DFT results

compound	space group	theory	result
Ge2SiAs3	C2/m	DFT-HSE06	computed E_g (1L) 2.12 eV
Mo2SBr2	Cmcm	DFT-HSE06	computed E_g (1L) 1.81 eV
NiRh2F12	P-1	DFT-HSE06	computed E_g (1L) 1.98 eV
Ba4In2O7	Cmcm	DFT-HSE06	computed E_g (1L) 2.14 eV
La2N	R-3m	r2SCAN+rVV10	computed E_g (1L) 0.00 eV
CaBi2Te4	R-3m	DFT-HSE06	computed E_g (1L) 1.82 eV
SnS2 (tin(IV) sulfide)	R-3m	r2SCAN+rVV10	computed E_g (1L) 1.95 eV; computed monolayer direct band gap 2.21 eV; computed SOC-included band gap E_g of the monolayer 1.95 eV
K(NH3)2Br	C2/c	DFT-HSE06	computed E_g (1L) 5.37 eV
C12H8FeN4S2	C2/c	DFT-HSE06	computed E_g (1L) 2.30 eV
ScPSe4	C2/m	DFT-HSE06	computed E_g (1L) 1.73 eV
InSe3	P1	DFT-HSE06	computed E_g (1L) 0.94 eV
GdPSe3S	P-1	DFT-HSE06	computed E_g (1L) 2.68 eV
Li3(TeO3)(OH)	P21/m	r2SCAN+rVV10	computed E_g (1L) 4.54 eV; computed monolayer direct band gap 4.74 eV; computed SOC-included band gap E_g of the monolayer 4.52 eV
Co2PdTa4S12	C2/m	DFT-HSE06	computed E_g (1L) 0.54 eV
CuHfSnS3	Pmma	r2SCAN+rVV10	computed E_g (1L) 0.00 eV
BiInS	C2/m	DFT-HSE06	computed E_g (1L) 1.77 eV
IrBr2Cl	C2/m	DFT-HSE06	computed E_g (1L) 3.19 eV
TcSO6F	P2_1/c	DFT-HSE06	computed E_g (1L) 4.62 eV
Ca2FeO3Br	P4/nmm	r2SCAN+U+rVV10	computed E_g (1L) 2.82 eV; computed monolayer direct band gap 2.85 eV
C6H6CdN10O2S	P-1	r2SCAN+rVV10	computed E_g (1L) 3.24 eV; computed monolayer direct band gap 3.24 eV
C	R-3m	r2SCAN+rVV10	computed E_g (1L) 0.00 eV
Ta3SeBr7	P3m1	r2SCAN+rVV10	computed E_g (1L) 1.02 eV
ordered PtSe1.5S0.5	P-3m1	r2SCAN+rVV10	computed E_g (1L) 1.65 eV; computed monolayer direct band gap 1.84 eV; computed SOC-included band gap E_g of the monolayer 1.51 eV
Au2SnF8	P-1	r2SCAN+rVV10	computed E_g (1L) 2.05 eV; computed monolayer direct band gap 2.10 eV; computed SOC-included band gap E_g of the monolayer 1.94 eV
CaThBr6	Pmma	DFT-HSE06	computed E_g (1L) 3.30 eV
C12H9Ag3As2N2O12	P-1	DFT-HSE06	computed E_g (1L) 2.14 eV
PtSe2 (platinum diselenide)	P-3m1	DFT-HSE06	computed E_g (1L) 1.93 eV
PbO (lead monoxide)	Pbcm	DFT-HSE06	computed E_g (1L) 3.74 eV
AsS2	C2/m	DFT-HSE06	computed E_g (1L) 1.86 eV
C12H14O16Zn3 (zinc citrate dihydrate)	P-1	DFT-HSE06	computed E_g (1L) 6.48 eV
CoS2O6F2 (cobalt(II) fluorosulfate)	P-3	DFT-HSE06	computed E_g (1L) 4.93 eV
SiAs2 (silicon diarsenide)	C2/m	DFT-HSE06	computed E_g (1L) 1.72 eV